At the HSE06 level, substitutional N on the O site next to substitutional Sr on the La site in hexagonal La₂O₃ (charge +3, spin 1/2, on the O site with 4 La at a mean 2.39 Å, about C1 symmetry, nucleus: La with 6 O at 2.34 to 2.64 Å and 1 N at 3.29 Å, 3.29 Å from the atom with the most spin) (remark: the isotropic part lacks core polarization) shows an isotropic part of the ¹³⁹La hyperfine tensor of 7.07 MHz and a b(¹³⁹La) (A∥ = a_iso + 2b) of 1.83 MHz.